Computed values

When Mg6GeO8 (space group Fm-3m, No. 225) is calculated with LDA, the calculated band gap is 4.33 eV.